SiO2 on Si0.75Ge0.25(110) strained to Si, Si dangling bond (backed by three Si, a centre of the Pb family) with added SH near the interface, 0.8 Å into the Si0.75Ge0.25 from interface 2 by HSE06 hybrid DFT (remark: one site in one model; the site was built around H, so may be tight; a lower structure may be missing; not checked against measurements) -> passivation reaction energy (negative if exothermic) exchanging atoms with orthorhombic S8 and H2 molecules (Fermi level at mid-gap of Si0.75Ge0.25) -0.40 eV, defect passivation reaction energy from H2S evolving 1/2 H2, exothermic negative, EF at midgap of Si0.75Ge0.25 0.03 eV